DFT results

- zircon gadolinium vanadate: DFT-r2SCAN formation energy -3.25 eV/atom
- Cu2ZnSnSe2S2 in Fmm2, (010) surface, ending in ZnSnS2 over Se, from the bulk band edges: DFT-HSE06 electron affinity 4.66 eV
- layered perovskite Sr2RuO4 in I4/mmm, dilute Cu solute: DFT-r2SCAN (remark: it replaces Ru) heat of solution at saturation 0.21 eV, change of volume 2.4 Å³ per solute atom, solute moment 0.7 μB
- Zn$_{2}$SrAs$_{2}$ (10$\bar{1}$2) surface in P$\bar{3}$m1, terminated by half a plane of Sr, with Zn beneath: DFT-r2SCAN surface energy 0.69 J/m2
- Al$_{5}$Ir$_{6}$Mn (001) surface in Cmmm, terminated by half a plane of MnAl$_{2}$, with 3 Ir beneath: DFT-r2SCAN outer atoms move out from slab middle (Mn) 0.00 Å, outer atoms move out from slab middle (Al) -0.24 Å
- tetragonal scheelite BiVO4 in I41/a, Pb on Bi's site: r2SCAN with HSE06 band edges zero phonon line (electron capture at charge 0) 2.50 eV, relaxation energy (electron capture at charge 0) 0.60 eV, mean phonon energy (electron capture at charge 0) 64 meV, lower bound on the Huang Rhys factor (electron capture at charge 0) 9.4, classical barrier to nonradiative capture (electron capture at charge 0) 1.51 eV, emission peak if radiative (electron capture at charge 0) 1.90 eV
- chalcopyrite AgGaS2 in I-42d, Ag vacancy, in the growth that favours it most: r2SCAN with HSE06 band edges formation energy with Fermi level in mid gap 0.01 eV
- HgCrO4 in Cmcm, neutral Cr vacancy, Cr-rich: DFT-r2SCAN change of net moment 0.0 μB
- Bi$_{3}$Pr$_{4}$ (211) surface in I$\bar{4}$3d, Pr-terminated, with Pr and Bi beneath and, on the other side, Pr-terminated, with Bi beneath: r2SCAN+rVV10 mean surface energy 0.99 J/m², mean tensile surface stress averaged over directions 0.3 N/m
- alpha-alumina, $\mathrm{Zn_{Al}}$–$\mathrm{N_{O}}$ center: DFT-HSE06 (remark: the host may rearrange around N_O–Zn_Al(+3)) transition level above valence band (+3/+2) 0.90 eV, transition level below conduction band (+3/+2) 7.21 eV
- CdMg$_{5}$O$_{6}$ in C2/m, point defect $\mathrm{V_{O}}$, Wyckoff position 8j (0.24, 0.18, 0.24): DD-RSH-CAM (remark: further charges may be stable) transition level above valence band (+2/+1) 3.37 eV, transition level below conduction band (+2/+1) 2.87 eV, transition level above valence band (+1/0) 3.90 eV, transition level below conduction band (+1/0) 2.34 eV
- Al$_{2}$Ca$_{3}$As$_{4}$ in C2/c, point defect $\mathrm{Ca_{Al}}$: DFT-HSE06 transition level above valence band (0/-1) 0.01 eV, transition level below conduction band (0/-1) 1.72 eV
- hawleyite (cadmium sulfide), point defect $\mathrm{Y_{Cd}}$, growth conditions giving the lowest defect formation energy: r2SCAN with HSE06 band edges (remark: further charges may be stable) formation energy with Fermi level at valence band top (charge +1) -0.96 eV, formation energy with Fermi level at valence band top (charge 0) 1.12 eV
- ZnCdS$_{2}$ in P$\bar{4}$m2, point defect $\mathrm{V_{Zn}}$, growth conditions giving the lowest defect formation energy: r2SCAN with HSE06 band edges (remark: further charges may be stable) formation energy with Fermi level at valence band top (charge +4) 1.61 eV, formation energy with Fermi level at valence band top (charge +3) 1.49 eV, formation energy with Fermi level at valence band top (charge +2) 1.37 eV, formation energy with Fermi level at valence band top (charge 0) 2.44 eV, formation energy with Fermi level at valence band top (charge -1) 3.18 eV, formation energy with Fermi level at valence band top (charge -2) 4.34 eV
- GaLu$_{5}$S$_{9}$ in P$\bar{1}$, point defect $\mathrm{S_{i}}$, growth conditions giving the lowest defect formation energy: r2SCAN with HSE06 band edges (remark: further charges may be stable) formation energy with Fermi level in mid gap 1.15 eV
- Sr$_{2}$TiO$_{9}$P$_{2}$ in Cc, point defect $\mathrm{N_{O}}$, position 4a, x/a = 0.38, y/b = 0.13, z/c = 0.29: DFT-HSE06 transition level above valence band (+3/+2) 0.20 eV, transition level below conduction band (+3/+2) 4.34 eV